When the reaction Si-O + HF → Si-F + H-O of one molecule with one Si-O bond in porous OSG (SiCOH) with CH3/Si = 2/3 (Si<sub>27</sub>C<sub>18</sub>O<sub>45</sub>H<sub>54</sub> cell) (scission of a representative 1.63 Å bond, with 3 O and 1 C around the attacked silicon and 2 Si subtending 133° at the leaving oxygen) is calculated with r²SCAN+rVV10 (remark: barely checked against measurements; the glass is a bond-switching model; probably about 0.2 eV too low, to judge by coupled cluster on molecules), the saddle-point energy (isolated molecule + pristine glass taken as zero) is 0.88 eV and the activation energy E<sub>a</sub> from the lowest-energy pre-reaction state at the bond is 1.34 eV. When the reaction Ta(NtBu)(NMe2)3 → Ta(NtBu)(NMe2)2* + NMe2* (Ta(NtBu)(NMe2)3 = (tert-butylimido)tris(dimethylamido)tantalum) at a full inhibitor layer of (dimethylamino)trimethylsilane (bound by SiMe3(NMe2) → SiC5H14N* + ½ H2; 2.0 per nm²) on bare tungsten(110) (1.48 nm² surface unit cell) is calculated with r²SCAN+rVV10 (remark: not checked against measurements; the inhibitors move aside, over an unknown barrier), the apparent barrier (transition state vs. separated reactants) is 1.95 eV, the E<sub>a</sub> from the adsorbed state is 2.69 eV, the shift of the transition-state energy by the inhibitor, inhibited less uninhibited surface, each at its best site is 6.27 eV and the E(adsorbed products) − E(separated reactants) is 1.55 eV.